Simulation summary

| Formula | Symmetry | Method | Formation enthalpy [eV/atom] |
|---|---|---|---|
| Ge2Si3C2 | R3m | HSE06 | 0.4 |